Q: What does r²SCAN give for the (11-20) surface of rhombohedral RuNi2Cu2 [R-3m, No. 166] (5.1-Å-thick slab) (remark: doubtful: it includes the strain energy of another functional's geometry)?
A: The surface energy is 2.3 J/m2.

Q: What does vdW-DF give for the (0001) surface of hexagonal Au2In3 [P6_3/mmc, No. 194] (19.9-Å-thick slab) (remark: doubtful: it includes the strain energy of another functional's geometry)?
A: The surface energy is 0.6 J/m2.

Task: estimate the GGA-PBEsol result for the (101) surface of tetragonal Y3AgZn2 [P4/mmm, No. 123] (6.7-Å-thick slab).
Answer: surface energy 1.4 J/m2

Q: What does HSE give for the (11-20) surface of hexagonal Y4InSnC2 [P-6m2, No. 187] (7.1-Å-thick slab) (remark: doubtful: it includes the strain energy of another functional's geometry)?
A: The surface energy is 1.1 J/m2.